Computed values

At the r2SCAN+D3(BJ)-ATM level, a neutral Ge vacancy (site 3 of 7) in Sn7Ge7Si2 (P3m1) (48-atom cell) (remark: doubtful: the moment doesn't fit the electron count, so bands are partly filled on this k-mesh) shows a net spin magnetic moment per cell of 0.888 Bohr magnetons and a largest local magnetic moment (spin contribution) of 0.121 Bohr magnetons.
Measurements on AlFe2Cr (L2_1, Fm-3m) find a saturation moment per atom of 0.417 μB. According to rev-vdW-DF2, AlFe2Cr (P4/mmm, tetragonal) has a magnetic moment of 0.00 μB per atom.
According to GGA-PBEsol, the (100) face of Rh4Cr3 (I4/mmm, tetragonal) (5.3 Å slab) (remark: doubtful: the cells may differ in a second way, such as a distortion that only some of them made, so their differences needn't come from the stated change) has a work function φ of 4.81 eV.
According to GGA-PBEsol, PdRhLaP2 (P4/nmm, tetragonal) has a density of states N(E) averaged over approximately EF ± 0.2 eV of 0.385 states/eV per atom, an arithmetic mean of the Voigt and Reuss shear moduli of 71.43 GPa, a Young's modulus E in the Hill approximation of 186.1 GPa, an elastic constant C11 of 249.1 GPa, an elastic constant C12 of 102.6 GPa and an elastic constant C13 of 114.1 GPa.
At the HSE level, In substituting for Bi (site 4 of 4) in Bi8Te3 (C2/m) (1 in 24) shows a calculated energy separation between the highest filled and lowest empty states of 0.000 eV.
According to GGA-PBEsol, a substitutional boron impurity at the nitrogen site in Zr5Ge3N (P63/mcm, hexagonal) (on 1 of 4 sublattice sites) has a substitution energy E_sub of 2.85 eV.
According to optPBE-vdW, the (110) face of PuSb2 (Cmce, orthorhombic) (6.5 Å slab) has a density of states N(E) averaged over approximately EF ± 0.4 eV of 2.430 states/eV per atom, a spin polarisation near the Fermi level of 79.37 % and a largest local magnetic moment (spin contribution) of 5.188 Bohr magnetons.
According to HSE, the (010) face of Ba2GeNAs (P21/m, monoclinic) (8.4 Å slab) has a calculated energy band gap of 0.82 eV.